Task: estimate the DFT-PBEsol result for orthorhombic Ge₃Si (Pmma, orthorhombic) ((010) plane strained biaxially by +3%) (remark: without LO-TO splitting).
Answer: ω_max(Γ) 375 1/cm

Q: What does DFT-r2SCAN give for orthorhombic MgPb₂Sn₂S₅ (Imm2, orthorhombic)?
A: The calculated smallest valence-to-conduction band gap at the same k-point is 0.573 eV.

Task: estimate the DFT-HSE06 result for hexagonal CrAs₂ (P6₃/mmc, hexagonal).
Answer: formation energy from the elements 0.31 eV atom⁻¹

Q: What does DFT (LDA) give for tetragonal SnGeSi₆ (P-42m, tetragonal) (ε_biax = +2.4% in the (001) plane, all other strains zero)?
A: The calculated E_gap is 0.18 eV.

Task: estimate the PET-OMat-S (machine-learned potential) result for orthorhombic CuSbTe (Pmn2₁, orthorhombic).
Answer: shear modulus (VRH average) 20.71 GPa, E_VRH 56.03 GPa, Poisson's ratio (Hill) 0.353, longitudinal wave velocity of the polycrystalline aggregate 3.569 km/s, aggregate shear-wave velocity V_S 1.703 km/s and Debye temperature from elastic constants 197.0 K

Task: estimate the MACE-MPA-0 (machine-learned potential) result for orthorhombic LiSb₃O₄Cl₂ (Amm2, orthorhombic) (remark: without LO-TO splitting).
Answer: ω_max(Γ) 548 1/cm

Q: What does EAM (force field) give for Pd5Ag2Cu (I4/mmm)?
A: The mean atomic volume is 14.9 Å^3/atom.

Q: What does DFT-r2SCAN give for tetragonal BaScS₂F (P4/mmm, tetragonal)?
A: The lowest zone-center optical phonon frequency (negative if imaginary) is 70.62 1/cm, the lattice thermal conductivity (κ_xx + κ_yy + κ_zz)/3 at 300 K is 4.753 W/mK, the phonon thermal conductivity κ_ph in the plane normal to c at 300 K is 4.351 W/mK, the c-axis phonon thermal conductivity κ_ph at T = 300 K is 5.556 W/mK and the orientation-averaged phonon thermal conductivity at 300 K for isotopically pure material is 4.766 W/mK.

Task: estimate the DFT-PBEsol result for tetragonal RbMgAgTe₂ (I-4m2, tetragonal).
Answer: compression modulus 23 GPa

Task: estimate the DFT-PBEsol result for Rb2TiCl4Br2 (I4/mmm) (remark: doubtful).
Answer: orientationally averaged effective hole mass (harmonic average) 1.256 m_0

Task: estimate the GLLB-SC result for monoclinic CsC₂O₂ (C2/m, monoclinic) (+2.4% strain along [010], no Poisson relaxation).
Answer: calculated smallest valence-to-conduction band gap at the same k-point 4.691 eV

Task: estimate the MACE-MPA-0 (machine-learned potential) result for rhombohedral Pb₄CdSe₂Te₃ (R3m, rhombohedral).
Answer: formation energy from the elements -0.45 eV atom⁻¹

Task: estimate the DFT-PBEsol result for YNi (Pm-3m) (remark: doubtful: two programs disagree under PBEsol).
Answer: electron-phonon coupling parameter 0.303

Task: estimate the MACE-MPA-0 (machine-learned potential) result for trigonal NaLiZnSe₂ (P3m1, trigonal).
Answer: compression modulus 32 GPa

Q: What does DFT-HSE06 give for orthorhombic Ga₅Al₃Sb₂As₆ (Amm2, orthorhombic)?
A: The calculated E_gap is 1.19 eV.

Task: estimate the SevenNet-0 (machine-learned potential) result for orthorhombic Ba₂ZnSi (Amm2, orthorhombic).
Answer: formation energy from the elements -0.41 eV atom⁻¹